Computed values

Formula & Symmetry & Case & Theory & Remark & Result \\
\hline
antiparallel heterostructure with CdI$_{2}$-type ZnBr$_{2}$ as the upper layer and ZrS$_{2}$ as the lower layer, AbC AcB stacked & - & anion positions in capital letters, lowest plane first, strained to remove the lattice mismatch & optB86b-vdW & not checked against measurements & valence band maximum relative to the vacuum above -6.505 eV; conduction band minimum relative to the vacuum above -5.299 eV \\
interstitial O in amorphous In-Ga-Zn oxide (In:Ga:Zn = 1:1:4) & - & at a site where it rests at charge 0 as a peroxide ion, with O bonded to Zn at 2.00 Å, In at 2.20 Å, and O bonded to Zn at 1.97 Å, Zn at 1.99 Å & DD-PBE0 & a learned potential made the glass; not checked against measurements, and a related check on crystals missed; a single hole may be bound too weakly; one site in one model; includes a lasting rearrangement of the glass; a lower form of another sort isn't counted & effective correlation energy U -0.74 eV \\
non-crystalline Ga-Zn oxide of metal composition Ga:Zn = 5:1 & - & Ga atom (bonded to 4 O; 3.81 Å from the defect) at interstitial H (charge -1; as H on metal; nearest metals Ga at 1.5 Å, Zn at 2.1 Å, Ga at 2.5 Å, Ga at 2.8 Å and Ga at 2.9 Å) & DFT-r2SCAN & such values missed their lab check; a learned potential made the glass; usually not the lowest form at this charge; the sign means little, as η is near 1 & quadrupole coupling C_Q of ⁷¹Ga 20.1 MHz; field-gradient asymmetry η 0.96 \\
Rh & Fm$\bar{3}$m, #225 & adsorbed H* on the (111) facet, unreconstructed vicinal (332) surface, close-packed B-type steps (triangular microfacet), terrace width 12.3 Å, one H atom per 8.0 Å of step length & RPBE on rescaled PBEsol geometries & the same calculation in r2SCAN+rVV10 missed its lab check; the binding is too near zero to tell its sign & binding energy to the step (from its best terrace site to its best step site, positive if it gathers at steps) 0.03 eV; change in the step energy per length (on moving the H from the terrace to the step) -3 meV/Å; log10 of the ratio of its best step site's occupancy to its best terrace site's (dilute Boltzmann estimate at 25 °C) 0.5; log10 of the ratio of its best step site's occupancy to its best terrace site's (dilute Boltzmann estimate at 200 °C) 0.3; log10 of the ratio of its best step site's occupancy to its best terrace site's (dilute Boltzmann estimate at 400 °C) 0.2 \\
adsorbate-free Al(111) & - & C atom (bonded to 3 H and N; one of 8 alike) of intact adsorbed Zr(NMe2)4, adsorbate coverage of 0.91 per nm² & r²SCAN ΔSCF on r²SCAN+rVV10 geometries & its lab check passed, but had no case like this & core-level C 1s binding energy (from the Fermi level, calibrated to one measured line) 285.83 eV \\
CaF2 & Fm-3m & Pt migration by the interstitial mechanism, path: the lowest for long-range travel, charge 0 & DFT-r2SCAN & a rival form or path lies close; not checked against measurements & migration volume (positive if pressure raises the barrier) -0.9 Å³; slope of the migration barrier with tensile biaxial strain in the (001) plane (minimum over orientations) -15 meV/%; slope of the migration barrier with tensile biaxial strain in the (001) plane (maximum over orientations) 21 meV/%; slope of the migration barrier with tensile strain under uniaxial stress along [110] (minimum over orientations) -39 meV/%; slope of the migration barrier with tensile strain under uniaxial stress along [110] (maximum over orientations) 48 meV/% \\
one adsorbed Si atom on an Nb(110) substrate & - & - & r²SCAN+rVV10 & - & distance to the nearest Nb atom (at the easiest hop's saddle) 2.47 Å; height above the clean surface's outermost atom (at the easiest hop's saddle) 1.78 Å; Bader charge (at the easiest hop's saddle) -0.71 e; magnitude of its Hirshfeld spin moment (at the easiest hop's saddle) 0.00 μB \\
Q³ α-cristobalite SiO$_{2}$(101) surface (4.9 SiOH nm⁻²) & - & band of the torsion of OH bonded to Si (one mode per cell) at the reacting site after the step Hf-O-H* + ZnEt2 → Hf-O-ZnEt* + C2H6 (earlier: HfCl4 binds at O-H and loses Cl as HCl, then H2O replaces the grafted group's Cl with OH, releasing HCl (three times)), computational cell 1.6 nm² in area & r²SCAN+rVV10 & the product may have lower forms & share of the named motion in the band 62 % \\
Mo diffusion along the (11-24)[1-100] symmetric tilt grain boundary in hcp Ru & - & - & DFT-PBEsol & the same calculation in r2SCAN missed its lab check & segregation energy from its most stable site in bulk Ru (negative if bound) -0.18 eV \\
clean, distorted cubic TaN(100) surface & - & surface Ta atom (bonded to 5 N and H; 0.7 Å below the adsorbate-free surface's top heavy atom) beside intact adsorbed Ta(NMe2)5, adsorbate coverage of 0.65 per nm² & r²SCAN+rVV10 & the thin slab distorts; the surface is metastable, as it has a lower form; partly dissociated, with a bond stretched by over 18% & shortest bond length Ta-N 2.13 Å; longest bond length Ta-N 2.36 Å; bond length Ta-H 2.23 Å \\
bare W(110) & - & C atom (in C3NiO3; bonded to O and Ni, and to 3 W of the surface; one of 2 alike) of the adsorbed product of the step Ni(CO)4 → Ni(CO)3* + CO*, coverage 0.88 per nm² & r²SCAN+rVV10 & the product may have lower forms & bond length C-O 1.31 Å; bond length C-Ni 1.91 Å; shortest bond length C-W (to the surface) 2.11 Å; longest bond length C-W (to the surface) 2.37 Å; height above the adsorbate-free surface's top heavy atom 1.5 Å \\
clean NiAl(110) & - & F atom (bonded to Al of the surface; one of 2 alike) of reacted ClF3 (split into Cl (on Al and Ni) and 3 × F (on Al)), adsorbate coverage of 1.08 per nm² & PBEsol ΔSCF on r²SCAN+rVV10 geometries & not checked against measurements; other products may be lower & core-level F 1s binding-energy shift (relative to F bonded to Cl in gaseous ClF3, a mean over 3 such atoms, after adding the adsorbate-free surface's work function) -4.98 eV \\
C$_{2}$H$_{4}$ adsorption on Ge(100)-2×1 with a single Cl on each atom of every dimer & - & coverage 0.78 per nm², reacted: 2 of its C on 1 Ge, inserted into a surface bond, and in the surface 1 Ge-Ge bond opened & RPBE-D3//r²SCAN+rVV10 & not checked against measurements; other products may be lower & reactive adsorption energy from the gas (negative if exothermic) -0.28 eV \\
non-crystalline Ga-Zn oxide of metal composition Ga:Zn = 1:5 & - & Zn atom (with a share of the trapped electrons; neighbours O at 1.94, 1.98 and 2.46 Å; nearest metal Ga at 2.42 Å; 1.51 Å from the defect) at an O vacancy with one H 2.8 Å away (charge -1; as H on metal; the missing O was bonded to 1 Ga and 2 Zn; the metals nearest to the vacant site are Zn at 1.5 Å, Ga at 1.6 Å, Zn at 1.9 Å, Zn at 3.2 Å and Zn at 3.5 Å) & LAK on r²SCAN geometries & such values missed their lab check; a learned potential made the glass; metals trap two of the electrons, and in HSE06 such forms are almost never as stable as charge +1 & quadrupole coupling C_Q of ⁶⁷Zn 24.8 MHz; field-gradient asymmetry η 0.05 \\
gaseous Mo(hfac)3 & - & from the crystal with space group P-3, 6 formula units per primitive cell & r²SCAN on an unrelaxed geometry taken from a crystal & - & energy of the S = 1/2 state relative to the S = 3/2 state 46 kJ/mol; energy of the S = 5/2 state relative to the S = 3/2 state 291 kJ/mol \\
cerium-doped zinc blende ZnO, 4.17% of cation sites, with vacancy compensation on 4.17% of cation sites & - & zero external stress, random alloy modelled by one Zn$_{44}$Ce$_{2}$O$_{48}$ SQS & r²SCAN+rVV10 & - & effective coordination number of Zn 4.0; mean bond length of Zn 1.965 Å; effective coordination number of Ce 4.8; mean bond length of Ce 2.229 Å; effective coordination number of O 3.8; mean bond length of O 1.970 Å \\
HfZrO4 & Pc & F on O's site next to Si on Hf's site, polar orthorhombic phase, Hf and Zr in alternate (001) planes, charge 0, spin 1/2, on the O site with 2 Hf and 1 Zr at a mean 2.11 Å, about C1 symmetry, nucleus: O with 1 Si at 1.68 Å, 1 Hf at 2.17 Å and 1 Zr at 2.37 Å, 1.68 Å from the atom with the most spin & DD-PBE0 on HSE06 geometries & this charge is never the stable one & isotropic ¹⁷O hyperfine coupling a -77.6 MHz; axial ¹⁷O hyperfine coupling b (A∥ = a + 2b) -10.9 MHz; quadrupole coupling eQVzz/h of ¹⁷O -3.77 MHz; net spin on the atom (in its Voronoi cell) 0.070 electrons \\
a shorted capacitor of polar (Pca21) HfO2 (001) between Ti-ended TiN(111) electrodes & - & 8 cation planes thick, rock-salt TiN strained to fit the film, abrupt single-domain model, polarization counted from cubic fluorite, with 1/2 O added and 1/2 H added for each outermost cation at its top interface, polarized toward the top interface & RPBE on r²SCAN+rVV10 geometries & not checked against measurements & shift of the top interface's electron barrier from the stoichiometric interface's -0.10 eV \\
C on Si's site near the interface of SiO2 on Si0.75Ge0.25(001) strained to Si & - & Si$_{0.75}$Ge$_{0.25}$ side of interface 1, d = 3.5 Å & DFT-r2SCAN & one site in one model; shallow levels aren't counted & stable charge across the gap of Si0.75Ge0.25 0.00 e \\
H-decorated V_N near the interface between HfO$_{2}$ and GaN(0001) & - & interface 1 (HfO$_{2}$ on Ga-polar GaN(0001)), 1.5 Å into the GaN & DFT-HSE06 & one site in one model; includes a wider rearrangement of the stack; its depth differs with its charge; not checked against measurements & binding energy (positive if bound) relative to a free H atom (charge 0 before and after) 2.74 eV; binding energy (positive if bound) relative to a free H atom (charge -1 before and after) 1.96 eV; binding energy (positive if bound) relative to a free H atom (charge -2 before and after) 2.60 eV \\
zinc-blende GaAs & F-43m & Pt on Ga's site, charge 0, spin 3/2, about Td symmetry, nucleus: Ga with 4 As at 2.45 to 2.46 Å, 3.99 Å from the atom with the most spin, mean of 12 alike & r²SCAN on HSE06 geometries & the ground state is unsure; the isotropic part lacks core polarization; in a test radical the isotropic part was over 25% off the all-electron value & isotropic ⁶⁹Ga hyperfine coupling a 20.9 MHz; axial ⁶⁹Ga hyperfine coupling b (A∥ = a + 2b) 2.22 MHz \\
F-precovered Mo(321) (10.8 F per nm²) with adsorbed NH$_{2}$ & - & slab area 1.11 × 10⁻¹⁴ cm² per cell & RPBE//rev-vdW-DF2 & the same calculation in rev-vdW-DF2 missed its lab check on clean surfaces & formation energy (against NH3(g) and H2(g)) -0.06 eV; change in adsorption energy from the clean surface (positive if weaker) 1.26 eV \\
V adatom on free-standing O-doped 1H-WSe$_{2}$ monolayer (one upper-face Se replaced by O) & - & - & r²SCAN+rVV10 & this method missed its lab check; a lower state that displaces an atom of the sheet isn't counted & binding energy (at its deepest site, against the free atom, positive if bound) 2.11 eV; energy relative to bulk V (at its deepest site) 2.80 eV; energy relative to an adatom on the pristine sheet (at its deepest site) -0.56 eV \\
gaseous CH3CF2 & - & name: 1,1-difluoroethyl radical & binary-encounter-Bethe (BEB) theory on G0W0 levels//ωB97X-D3(BJ) & not checked against measurements & electron energy at the peak of the ionization cross section 99 eV \\
bilayer of H-MoSeTe (Te-Mo-Se from the bottom) on H-MoSeTe (Se-Mo-Te from the bottom) in AbA BcB stacking & - & site letters run upward through the stack, cations lowercase and anions uppercase & r²SCAN+rVV10 & not checked against measurements & electron transfer from the lower layer to the upper 0.79 ×10¹² cm⁻² \\
non-crystalline Y$_{2}$Si$_{2}$O$_{7}$ & - & reaction Si-O + NH3 → Si-NH2 + H-O of one molecule with one Si-O bond, one site selected for a low-lying product, d(Si–O) = 1.65 Å, attacked Si with 4 O neighbors, leaving O with 1 Si and 2 Y, ∠ at O = 92° and 122° from this bond & rev-vdW-DF2 on r²SCAN+rVV10 geometries & the same calculation in r2SCAN+rVV10 missed its lab check on reaction energies; a learned potential made the glass; other bonds change too; the search is unsure in glasses with a metal & reaction energy (from the free gas and the empty glass, negative if favourable) 0.16 eV \\
amorphous InGaZnO_x (In/Ga/Zn molar ratio 10/1/1) & - & In atom (bonded to 4 O; to 5 O without the defect; 2.43 Å from the defect) at an O vacancy (charge 0; the missing O was bonded to 4 In; nearest metals In at 1.8 Å, In at 2.0 Å, In at 2.4 Å, In at 2.7 Å and In at 3.9 Å) & DFT-r2SCAN & such values missed their lab check, which had only other elements; a learned potential made the glass & quadrupole coupling C_Q of ¹¹⁵In -256 MHz; field-gradient asymmetry η 0.45 \\
Al$_{2}$SiO$_{5}$/GaN(0001) stack & - & Ga dangling bond (backed by three N) with added OH (charge 0; 0.2 Å into the amorphous Al2SiO5 from the interface at the Ga face (0001) of GaN; nearest its centre are O at 0.6 Å, H at 1.0 Å and Ga at 1.4 Å) in a stack & PBEsol on HSE06 geometries & atoms' shifts narrowly missed their lab check; one small model of the interface & initial-state Ga 2p binding-energy shift caused by the defect (one atom 4.5 Å from the defect's centre) 0.14 eV \\
rutile SnO$_{2}$ & - & N–Zn defect pair (NO–ZnSn), energetically preferred configuration in each charge state & DFT-HSE06 & the supercell may bias an open shell's anisotropy; not checked against measurements & lowest principal value of the elastic dipole (positive if it expands the crystal) (charge 0) -0.4 eV; middle principal value of the elastic dipole (positive if it expands the crystal) (charge 0) 6.5 eV; highest principal value of the elastic dipole (positive if it expands the crystal) (charge 0) 12.2 eV \\
Ni(PF$_{3}$)$_{4}$* → Ni(PF$_{3}$)$_{3}$* + PF$_{3}$* over NiSi(111) terminated by Ni and Si, CH$_{3}$ precoverage 3.9 nm⁻² & - & slab area 1.54 × 10⁻¹⁴ cm² per cell & rev-vdW-DF2 & this method missed its lab check on clean surfaces' barriers; the barrier may be too high, as the path starts above the reactants' lowest state & activation barrier from the adsorbed reactant 1.37 eV; energy of the transition state relative to the gas-phase reactant 0.88 eV \\
dissociation of adsorbed CH$_{3}$CH$_{2}$I into adsorbed CH$_{2}$CH$_{2}$I and H on Ir(111) with 1.9 preadsorbed Cp ligands per nm² & - & slab area 1.61 × 10⁻¹⁴ cm² per cell & RPBE//rev-vdW-DF2 & the layer has a lower arrangement that the search missed; any barrier to entering the layer is left out; further bonds break past the saddle & energy of the transition state relative to the gas-phase reactant 0.61 eV \\
an extra Ru atom in amorphous Sc2O3 & - & charge 0, mean over cells & DFT-r2SCAN & not checked against measurements; a learned potential made the glass & barrier to migrate 10 Å from its lowest site 2.30 eV \\